According to r2SCAN+SOC, a Ga substitutional on Si (Ga<sub>Si</sub>) in Rh<sub>2</sub>CuSi [#123] (site fraction 1/8) has a near-Fermi-level density of states (DOS, window half-width ≈ 0.4 eV) of 0.497 states/eV per atom.
At the DFT (r2SCAN) level, a Mg substitutional on Si (Mg<sub>Si</sub>) in silicon(IV) oxide (SiO<sub>2</sub>) [#122] (site fraction 1/16) shows a total magnetic moment per cell of 2 Bohr magnetons and a maximum local spin moment of 0.369 Bohr magnetons.
At the DFT-PBEsol level, Ta<sub>3</sub>Nb<sub>3</sub>W<sub>4</sub>Mo<sub>4</sub> [#65] shows a longitudinal wave velocity of the polycrystalline aggregate of 5.236 km/s, a polycrystalline shear wave velocity of 2.671 km/s and a θ<sub>D</sub> from elastic constants of 351.6 K.
According to SOGGA, Fe2Pt2PdNi3 [C2/m] has a net magnetic moment μ of 1.2 μ_B/atom.
According to DFT (r2SCAN), Ge<sub>2</sub>Bi<sub>2</sub>Se<sub>5</sub> [#8] has an average electron effective mass of 0.17 mₑ.
According to hybrid DFT (HSE06), GaPb<sub>7</sub>S<sub>4</sub>Te<sub>4</sub> [#1] (middle one of the dopant pairs) has a calculated maximum bandgap in the neighbourhood of the Fermi energy of 0.953 eV and a calculated occupied-unoccupied gap of 0.953 eV.
According to SCAN+rVV10, FeCo<sub>6</sub>Pd<sub>2</sub> [#12] (remark: doubtful: it includes the strain energy of another functional's geometry) has a formation enthalpy of 0.0 eV per atom.
According to BEEF-vdW, NbCo<sub>2</sub>Ga [#225] has a near-Fermi-level density of states (DOS, window half-width ≈ 0.4 eV) of 0.412 states/eV per atom, a spin polarization ratio near the Fermi energy of 33.26 % and a maximum local spin moment of 1.010 Bohr magnetons.
According to HISS, a (100)-oriented surface of ordered Cd<sub>0.2</sub>Zn<sub>0.8</sub>S [#44] (7.7 Å thick layer) has a VBM depth below vacuum of 7.1 eV.
According to PET-OMat-S+D3(BJ) (machine-learned potential), CdZn4SeTe4 [R3m] has a bulk elastic modulus of 47 GPa.
At the DFT-PBEsol level, a (11-20)-oriented surface of CsRbY<sub>2</sub>Se<sub>4</sub> [#187] (4.2 Å thick layer) shows a VBM depth below vacuum of 5.1 eV.
At the DFT (r2SCAN) level, Hf2In4Ga [P4/mbm] shows an optical reflectivity at a wavelength of 589 nm of 54.00 %, a RI at 589 nm of 3.442, an extinction coefficient at 589 nm of 3.194, a RI at 193 nm of 0.936 and an extinction coefficient at 193 nm of 2.579.
According to r2SCAN+rVV10, TiCr<sub>3</sub>Te<sub>8</sub> [#166] has a formation enthalpy of -0.5 eV per atom.
At the WC level, a S substitutional on O (S<sub>O</sub>) (site 2 of 3) in BaSrRhO<sub>3</sub> [#12] (site fraction 1/18) shows a near-Fermi-level density of states (DOS, window half-width ≈ 0.4 eV) of 0.465 states/eV per atom.
According to hybrid DFT (HSE06), Ga<sub>3</sub>AlAs<sub>2</sub>Sb<sub>2</sub> [#35] has a calculated maximum bandgap in the neighbourhood of the Fermi energy of 0.801 eV and a calculated occupied-unoccupied gap of 0.801 eV.
According to DFT (r2SCAN), a neutral missing Ta atom (v<sub>Ta</sub>) (site 1 of 2) in Hf<sub>3</sub>Ta<sub>2</sub>S<sub>5</sub>Se<sub>5</sub> [#156] (45-atom simulation cell) has a near-Fermi-level density of states (DOS, window half-width ≈ 0.4 eV) of 0.221 states/eV per atom.